Computed values

| compound | symmetry | method | result |
|---|---|---|---|
| Ca$_{2}$Ru$_{2}$BP$_{2}$ | C2/m, no. 12 | r2SCAN | field gradient Vzz (P) 3.76 ×10²¹ V/m²; field gradient's asymmetry (P) 0.09 |
| LaCu$_{4}$Zn$_{2}$ | I4/mmm, no. 139 | r2SCAN | electrons per atom (filled shells, Zn 3d) 10; band centre from the Fermi level (filled shells, Zn 3d) -7.42 eV |
| K$_{2}$Cd$_{2}$PoO$_{6}$ | C2/m, no. 12 | r2SCAN | electron density of states mass 0.52 m_e; effective density of conduction states at 300 K 9.4e+18 per cm³; distance to the next conduction band 3.12 eV; hole mass 6.3 m_e; hole density of states mass 11 m_e; effective density of valence states at 300 K 9.6e+20 per cm³ |
| Sc$_{6}$Co$_{2}$Sn | Immm, no. 71 | r2SCAN | formation energy -0.34 eV per atom |